With HSE06, we obtain for HfZrTi₂O₈ in No. 82 a calculated energy gap of 4.79 eV.
With PBE, we obtain for M'-YTaO4 in P2/c (-0.8% biaxial strain in the (001) plane) a strain energy of 1.350 meV/atom and an average in-plane stress (σxx + σyy)/2 (tensile > 0) of -1.937 GPa.